We ran PET-MAD-S 1.6 (machine-learned potential) on Al2Ga2N3P (No. 8) and found that its bulk modulus B is 158 GPa. When AuAg3 (No. 139) (-2% isotropic strain within the (001) plane) is calculated with DFT-r2SCAN, the electronic density of states near the Fermi level (within about 0.2 eV) is 0.248 states/eV per atom, the mean magnitude of the group velocity on the Fermi surface is 13.55 10⁵ m/s, the strain energy is 4.756 meV per atom and the average in-plane stress (tensile positive) is -2.130 GPa. We ran r2SCAN0+SOC on Cd2HgSnS4 (No. 25) and found that its theoretical band gap E_g is 2.28 eV. We ran HISS on Ba2CaLaSb2 (P-4m2) (on the lattice of Ba2CaScSb2) and found that its theoretical band gap E_g is 0.00 eV.